When Ba2Ca2P2Se (space group I4/mmm, tetragonal) is calculated with r²SCAN+rVV10, the number of 5p electrons per barium atom in filled states is 6.0, the centroid of the occupied Ba 5p PDOS (E_VBM = 0) is -13.76 eV, the number of 3p electrons per phosphorus atom in filled states is 4.9, the centroid of the occupied P 3p PDOS (E_VBM = 0) is -1.00 eV, the number of 4p electrons per selenium atom in filled states is 5.4 and the centroid of the occupied Se 4p PDOS (E_VBM = 0) is -3.63 eV.

We ran r²SCAN+rVV10 on CsRbK4Bi2 (space group P-6m2, hexagonal) and found that its number of 6s electrons per bismuth atom in filled states is 1.8, its centroid of the occupied Bi 6s PDOS (E_VBM = 0) is -9.14 eV, its number of 6p electrons per bismuth atom in filled states is 4.7 and its centroid of the occupied Bi 6p PDOS (E_VBM = 0) is -0.52 eV.

When C10H22O2Sn (space group P-1) is calculated with r²SCAN+rVV10, the number of 2p electrons per carbon atom in filled states is 2.9, the centroid of the occupied C 2p PDOS (E_VBM = 0) is -5.02 eV, the number of 2p electrons per oxygen atom in filled states is 4.7 and the centroid of the occupied O 2p PDOS (E_VBM = 0) is -3.89 eV.

We ran r²SCAN+rVV10 on CsNa2AlSb2 (space group Ibam, orthorhombic) and found that its number of 5p electrons per cesium atom in filled states is 6.0, its centroid of the occupied Cs 5p PDOS (E_VBM = 0) is -9.93 eV, its number of 3p electrons per aluminum atom in filled states is 2.1, its number of 5s electrons per antimony atom in filled states is 1.6, its centroid of the occupied Sb 5s PDOS (E_VBM = 0) is -8.38 eV and its number of 5p electrons per antimony atom in filled states is 4.2.